DFT results

Calculations on Sc substituting for Hf in HfIrCu4 (F-43m) (1 in 4) with GGA-PBEsol yield a density of states within about 0.4 eV of the Fermi level of 0.632 states/eV per atom.
With r²SCAN, we obtain for ordered CaPt$_2$Ga$_{1.5}$Al$_{0.5}$ (P$\bar{4}$m2) a density of states within about 0.4 eV of the Fermi level of 0.396 states/eV per atom.